DFT results

Within PBEsol, MoRu3Al2 [Cmmm] (remark: without LO-TO splitting) is found to have a top optical phonon of 343 cm-1.